Computed values

Calculations on CuAuAl2Te4 in I-4, No. 82 (temperature: 300) with r2SCAN+rVV10 yield a lattice thermal conductivity along the c axis at 300 K (BTE, r2SCAN) of 1.15 W/m-K.
Calculations on RbKZn3Te4 in Ima2, No. 46 with r2SCAN+rVV10 yield a crystallographic density Dx of 4.86 g/cm³, a ΔE vs. competing phases of 11 meV atom⁻¹ and a cohesive energy Ec of 2.67 eV atom⁻¹.
With r2SCAN+rVV10, we obtain for KTiAs in P4/nmm, No. 129 a spin polarization of the current (negative for minority spin) of 60 %, an rms Fermi velocity of 1.62 10⁵ m/s, a smallest principal value of the plasma frequency tensor of 0.29 eV, a bulk resistivity times mean free path, ρ0λ of 113.3 10⁻¹⁶ Ω m², a resistivity × electron MFP, best axis of 80.5 10⁻¹⁶ Ω m² and a ρλ figure of merit along the least favorable axis of 615.5 10⁻¹⁶ Ω m².
With r2SCAN+U, we obtain for YFeO3 in R3c a maximum longitudinal piezoelectric strain coefficient of 21.7 pC/N, an e33,max of 3.11 C/m2, a max. clamped-film piezoelectric constant e31,f of 0.90 C/m2, a hydrostatic piezoelectric strain constant of 16.9 pC/N, an algebraically smallest principal piezoelectric strain constant under a polar-axis field of -2.4 pC/N and a largest shear piezoelectric strain constant of 17.5 pC/N.
With r²SCAN, we obtain for orthorhombic SrBi2Ta2O9 (1 1 0) in Cmc21, No. 36 a surface energy per unit area of 1.1 J/m2.
Calculations on Bi4As4O11S in P1, No. 1 with r2SCAN+D4 yield a crystallographic density Dx of 6.89 g/cm³ and a ΔE vs. competing phases of 35 meV atom⁻¹.
With r2SCAN+rVV10, we obtain for LiHoSe2 in R-3m an average volume per atom of 23 Å3/atom.
With Boltzmann equation in the hybrid HSE06, we obtain for GeSi2N4 in P21/m, No. 11 (temperature: 300) a direction-averaged lattice thermal conductivity κ_lat at 300 K from the HSE06 phonon BTE of 102.94 W/m-K, a phonon thermal conductivity κph at 300 K in the direction of poorest heat conduction, calculated with HSE06 of 62.4 W/m-K, a max/min LTC anisotropy at 300 K (DFT-HSE06 + BTE) of 2.73, a mode-averaged relative phonon linewidth ⟨Γ/ω⟩ (HSE06 + BTE, 300 K) of 0.20 % and a relative coherence contribution to the lattice thermal conductivity at 300 K (BTE, HSE06) of 0.00 %.
With r²SCAN, we obtain for KMoO3 in Pm-3m a shear modulus of 130 GPa and a Young's modulus of elasticity of 324 GPa.
With r2SCAN+rVV10, we obtain for TeSe2 in P-3, No. 147 a net spin moment of 0.0 Bohr magnetons per atom.
With r2SCAN+U, we obtain for Ta2V4O9 in Pbcn a K0 of 168 GPa.
With r²SCAN, we obtain for Zn3BeSi2O8 in C2, No. 5 a shear modulus of 56 GPa and a Young's modulus of elasticity of 150 GPa.
With r2SCAN+rVV10, with independent particles, we obtain for Sn5S6 in C2/m an optical constant k of the film at 193 nm of 2.00, a thin-film refractive index (n) at λ = 193 nm of 1.21 and a thickness giving an optical density (OD) of 3 at a wavelength of 193 nm of 55 nm.
When MoTe2 (P63/mmc) is measured, the band gap is 1.0 eV (2H, bulk, indirect). Calculations on 2H-MoTe2 in P63/mmc with DD-r2SCANH with spin-orbit coupling yield a calculated VBM–CBM gap of 1.2 eV.
Calculations on K4BeP14 in P1 with LAK yield a calculated VBM–CBM gap of 2.6 eV.
In the lab, SnO2 (P42/mnm) shows a longitudinal speed of sound of 6.95 km/s (cassiterite), a transverse speed of sound of 3.84 km/s (rutile) and a Debye temperature of 570 K. Calculations on rutile SnO2 in P42/mnm with r2SCAN, from the elastic constants yield a longitudinal sound velocity vl (polycrystalline average) of 7.01 km/s, a polycrystalline shear wave velocity vs of 3.78 km/s and an elastic Debye temperature of 534 K.